| Formula | Space group | System | Theory | Remark | Hole effective mass mh* harmonically averaged over directions [m0] |
|---|---|---|---|---|---|
| C₂₆H₂₆Br₂N₂S₃ | P1̄ | - | HISS | doubtful | 7.287 |
| K2TlPO4 | Imm2 | +1.5% biaxial strain in the (001) plane, other dimensions held | r2SCAN+D3(BJ) | doubtful | 1.549 |
| AgBC₄P₄ | P4̄3m | - | r2SCAN+D4 | doubtful | 1.333 |
| MoW₃S₈ | Imm2 | at 8 GPa | DFT (LDA) | - | 0.469 |
| Sb₄S₃Te₃ | Cm | - | rev-vdW-DF2 | - | 0.211 |
| HP1-SiS₂ | - | -3.6% uniaxial strain along [001], other dimensions held | GLLB-SC | - | 1.395 |
| ScSeCl₇ | P1 | - | r2SCAN+D3(BJ) | doubtful | 6.885 |
| FeLiBr₂I₂ | C2 | - | HISS | doubtful | 2.590 |